DFT results

## α-Ga₂O₃ (R-3c) with Ti at 3.12% of the Ga positions and a dopant density of 1.3 × 10²¹ /cm³, periodic array of neutral dopants, at the undoped r2SCAN lattice, site symmetry 1, no spin-orbit coupling
LAK on r2SCAN geometries results
remark: not checked against measurements; another form is close in energy, and other methods may prefer it
lowest min.-spin Ti d-level centroid in the CB, E − E_VBM: 5.55 eV
E_d,min − E_V for the lowest minority-spin Ti d level in the conduction band: 5.43 eV
upper edge of the lowest minority-spin Ti d band in the conduction band, above the VBM: 5.65 eV
filling of the lowest minority-spin titanium d level in the conduction band: 0.0 %
Ti-projected weight of the lowest spin-minority Ti d state in the conduction band: 79 %